Computed values

## excess In atom in non-crystalline NbN, initially placed in the largest voids and relaxed, averaged over sites
r²SCAN results
remark: this method missed its lab check; a learned potential made the glass; other atoms move most in some hops; an estimate, as the glass settled further at some sites; the glass settled further at some sites; single hops understate the barrier to diffusion
E_sol at the TS of the minimum-barrier hop (vs. bulk In): 3.66 eV

## excess Ga atom in non-crystalline Ta4N5, initially placed in the largest voids and relaxed, averaged over sites
r²SCAN results
remark: this method missed its lab check; a learned potential made the glass; an estimate, as the glass settled further at some sites; some hops end in hardly any well; other atoms move most in some hops; some hops don't start from their lowest state; single hops understate the barrier to diffusion
E_sol at the TS of the minimum-barrier hop (vs. bulk Ga): 2.49 eV

## excess Mg atom in non-crystalline Ni60Nb40, initially placed in the largest voids and relaxed, averaged over sites
PBEsol on r²SCAN geometries results
remark: not checked against measurements; a learned potential made the glass; other atoms move most in some hops
E_sol at the TS of the minimum-barrier hop (vs. bulk Mg): 2.78 eV

## excess V atom in non-crystalline Ta50Si20N30, initially placed in the largest voids and relaxed, averaged over sites
RPBE on r²SCAN geometries results
remark: the same calculation in r2SCAN missed its lab check; a learned potential made the glass; an estimate, as the glass settled further at some sites; single hops understate the barrier to diffusion
E_sol at the TS of the minimum-barrier hop (vs. bulk V): 1.04 eV